First-principles data

DFT-PBEsol predicts that He on an interstitial site at the 90° (edge) 1/2⟨110⟩ dislocation in Rh (Fm-3m, #225) (Burgers vector 1/2⟨110⟩, line along ⟨112⟩, glide plane (111), one defect per 9.3 Å of line) has a d_NN(He) at the dislocation core of 1.84 Å, a Löwdin Q(He), core site of 0.14 e, a distance from the dislocation core center to the most stable site of 4.2 Å and a Voronoi excess volume of its most favourable core site before segregation of 3.5 %. DFT-PBEsol gives interstitial He at the 1/2⟨110⟩ edge dislocation in Ag (Fm-3m) (Burgers vector 1/2⟨110⟩, line along ⟨112⟩, glide plane (111), one defect per 9.9 Å of line) a d_NN(He) at the dislocation core of 2.12 Å, a Löwdin Q(He), core site of 0.04 e, a distance from the dislocation core center to the most stable site of 5.6 Å and a Voronoi excess volume of its most favourable core site before segregation of 3.8 %. DFT-r2SCAN predicts that interstitial helium atom at a 90° Shockley partial dislocation in Si (Fd-3m, #227) (Burgers vector 1/6⟨112⟩, line along ⟨110⟩, glide plane (111), core structure: glide set, with the single-period reconstruction, one defect per 15.4 Å of line) has a shortest interatomic distance from He in the bulk crystal (charge state 0) of 2.40 Å, a Löwdin partial charge of He in the bulk for the 0 charge state of 0.06 e and a bulk defect relaxation volume (q = 0) of 4.4 Å^3.